First-principles data

monoclinic Rb2InLuS4 (P2/m), fixed Rb2InScS4 cell by DFT-r2SCAN => calculated minimum direct band gap 2.146 eV